Computed values

With BLYP, we obtain for Cr$_\text{Cu}$ in alpha-CuI$_2$O$_6$ (on 1 of 4 sublattice sites) (remark: doubtful: the moment doesn't fit the electron count, so bands are partly filled on this k-mesh) a total spin magnetic moment of the cell of 4.354 μB and a max. atomic spin moment m$_s$ of 2.685 μB.

Calculations on BeZn$_8$Te$_9$ (beryllium zinc telluride) (Cm) (pair in the middle configuration) with PET-MAD-S 1.6+D3(BJ) (machine-learned potential) yield a pair interaction energy (negative = attractive) of -0.040 eV.

With DFT-PBEsol, we obtain for a slab cut parallel to the (100) plane of YCu$_2$Si$_2$ (yttrium copper silicide) (~8 Å thick, outermost Cu replaced by Ni) an average nearest-neighbor distance of 2.407 Å, a vertical height h between the lowest and highest atoms of 6.179 Å and a substituent–host NN distance in the slab of 2.241 Å.

Calculations on Se$_\text{S}$ in Sc$_2$S (scandium sulfide) (P6$_3$mc) (on 1 of 8 sublattice sites) with r2SCAN+D3(BJ)-ATM yield a density of states within about 0.4 eV of the Fermi energy of 0.904 states/eV per atom.

With GAM, we obtain for V$_\text{Sn}$[0] (site 3 of 3) in Ba$_2$AgZn$_3$Sn$_4$ intermetallic (P$\bar{4}$m2) (pure-element reservoirs, 30-atom supercell) (remark: doubtful: it includes the strain energy of another functional's geometry) an E$_{form}$ of 0.5 eV.

Calculations on Na substituting for Sr in SrAl4O7 (C2/c) (1 in 4) with r2SCAN+D3(BJ) (remark: doubtful: it includes the strain energy of another functional's geometry) yield a substitutional energy of 5.5 eV.

With DFT-r2SCAN, we obtain for A15 Nb3Pt (Pm-3n) a density of states within about 0.4 eV of the Fermi energy of 1.056 states/eV per atom.

With DFT-HSE06, we obtain for BaPdSn intermetallic (P2$_1$3) a density of states within about 0.4 eV of the Fermi energy of 0.280 states/eV per atom.

Calculations on La$_2$IrPd intermetallic (P4/mmm) with HSEsol yield a density of states within about 0.2 eV of the Fermi energy of 0.391 states/eV per atom and a mean magnitude of the group velocity on the Fermi surface of 7.542 10⁵ m/s.

With BEEF-vdW, we obtain for a (100) slab of HfS (hafnium monosulfide) (I4$_1$md) (film 11.8 angstroms in thickness) an ionization potential (IP) of 4.4 eV.

Calculations on V$_\text{Pb}$[0] (site 1 of 3) in SrPb$_3$Ti$_4$O$_{12}$ (strontium lead titanium oxide) (Amm2) (pure-element reservoirs, 40-atom supercell) with DFT-r2SCAN yield an E$_{form}$ of 4.3 eV.

Calculations on a (100) slab of PuOF (plutonium(III) oxyfluoride) (P4/nmm) (film 3.9 angstroms in thickness) with DFT-PBEsol (remark: doubtful) yield a workfunction of 2.7 eV.

Calculations on a (100) slab of Mg$_2$LaInSi (magnesium lanthanum indium silicide) (I4mm) (film 8.8 angstroms in thickness) with DFT-PBEsol yield a calculated band gap E$_g$ of 0.0 eV.

With PET-OMat-S (machine-learned potential), we obtain for Li$_\text{Mn}$ in orthorhombic MnAl$_6$ (on 1 of 4 sublattice sites) a substitutional energy of 1.6 eV.

With BLYP, we obtain for Ru$_\text{Si}$ in Mg$_2$SiO$_4$ (dimagnesium silicate) (Cmc2$_1$) (on 1 of 6 sublattice sites) (remark: doubtful: differences from other cells or methods may come from unequal k-meshes, smearings or other settings) a max. atomic spin moment m$_s$ of 1.392 μB.

Calculations on V$_\text{Cu}$[0] in BaCuBiTe$_3$ (barium copper bismuth telluride) (P$\bar{1}$) (pure-element reservoirs, 36-atom supercell) with DFT-HSE06 (remark: doubtful: it includes the strain energy of another functional's geometry) yield an E$_{form}$ of 1.0 eV.

Calculations on Pb$_\text{Al}$ in HAlSO$_5$ (C2/c) (on 1 of 4 sublattice sites) with DD-RSH-CAM yield a calculated maximum bandgap in the neighbourhood of the Fermi energy of 4.301 eV, a calculated HOMO-LUMO gap of 3.640 eV, a total spin magnetic moment of the cell of 1 μB and a max. atomic spin moment m$_s$ of 0.382 μB.

With DFT-PBEsol, we obtain for V$_\text{Ti}$[0] (site 2 of 4) in Ti$_9$NbZn$_2$ intermetallic (P4/mmm) (simulation box of 24 atoms) (remark: doubtful: the average over energy may be far from the value at the Fermi level itself, and can even change the other way) a density of states within about 0.4 eV of the Fermi energy of 1.388 states/eV per atom.

Calculations on In$_\text{Ti}$ in CdI2-type titanium(IV) telluride (on 1 of 9 sublattice sites) with r2SCAN+D3(BJ) yield a substitutional energy of 2.3 eV.

With vdW-DF-C09, we obtain for Li$_5$AgCu intermetallic (Imm2) an average volume per atom of 15 Å3/atom.

Calculations on In2Al5P4As3 (R3m) with DFT (LDA) yield a calculated maximum bandgap in the neighbourhood of the Fermi energy of 0.691 eV and a calculated HOMO-LUMO gap of 0.691 eV.

With DFT-HSE06, we obtain for a neutral Ga vacancy (site 1 of 2) in InGa2AlAs4 (I-4) (32-atom cell, from the pure elements) (remark: doubtful: it includes the strain energy of another functional's geometry) an E$_{form}$ of 4.3 eV.

With DFT-PBEsol, we obtain for a (11$\bar{2}$0) slab of ordered InP$_{0.75}$As$_{0.25}$ (R3m) (film 6.3 angstroms in thickness) a calculated band gap E$_g$ of 0.5 eV.

With DFT (LDA), we obtain for a (11$\bar{2}$0) slab of YScAsTe (R3m) (film 8.0 angstroms in thickness) (remark: doubtful: it includes the strain energy of another functional's geometry) a surface energy per unit area of 1.2 J/m^2.

With DFT (LDA), we obtain for a (100) slab of HfRhPtIn intermetallic (I$\bar{4}$m2) (film 8.4 angstroms in thickness) a density of states within about 0.2 eV of the Fermi energy of 0.607 states/eV per atom.

Calculations on V$_\text{Sc}$[0] in Sc$_6$In$_2$N (scandium indium nitride) (Fm$\bar{3}$m) (simulation box of 36 atoms) with r2SCAN+D3(BJ)-ATM yield a density of states within about 0.4 eV of the Fermi energy of 0.844 states/eV per atom.

Calculations on H$_\text{i}$[0] in Ti$_2$RuZn intermetallic (P4/mmm) (simulation box of 32 atoms) with DFT-PBEsol yield a density of states within about 0.4 eV of the Fermi energy of 0.567 states/eV per atom.

Calculations on Fe$_5$Co$_3$B$_8$ (iron cobalt boride) (Cm) with WC yield a density of states within about 0.4 eV of the Fermi energy of 0.718 states/eV per atom, an electron spin polarization in an energy window around E$_F$ of -58.70 % and a max. atomic spin moment m$_s$ of 1.161 μB.

With DFT-HSE06, we obtain for a slab cut parallel to the (100) plane of PtSiS (around 9 Å in thickness) an ionization potential (IP) of 5.2 eV.

With DFT-r2SCAN, we obtain for Zr$_2$Ta$_2$WC$_5$ (zirconium tantalum tungsten carbide) (C2/m) an average volume per atom of 12 Å3/atom.

Calculations on Sb$_\text{P}$ (site 3 of 5) in Mo$_8$P$_5$ (molybdenum phosphide) (Pm) (on 1 of 10 sublattice sites) with GAM (remark: doubtful: it includes the strain energy of another functional's geometry) yield a substitutional energy of 3.3 eV.

With DFT-PBEsol, we obtain for a (100) slab of BeHgZnS$_3$ (beryllium mercury zinc sulfide) (Imm2) (film 7.4 angstroms in thickness) a calculated smallest valence-to-conduction band gap at the same k-point of 1.364 eV.